{"compound": "Nb3W2Mo2", "space_group": "R-3m", "method": "r2SCAN", "absorptive part of the interband relative permittivity at 3 eV": 21, "absorptive part of the interband relative permittivity at 5 eV": 24}
{"compound": "Sr₂Zn₄Sn₃Bi", "space_group": "P4̄m2", "method": "r2SCAN", "absorptive part of the interband relative permittivity at 3 eV": 20, "absorptive part of the interband relative permittivity at 5 eV": 4.9}